r2SCAN run on Sn at the (10-11)[1-210] symmetric tilt grain boundary in hcp Ru, substituting for Ru, 1.52 solute atoms per nm² finished: minimum Sn-Ru distance = 2.67 Å, Q_Bader of solute Sn = 0.63 e, extra boundary-normal displacement of the grains compared with the clean boundary (positive = expansion) = 0.06 Å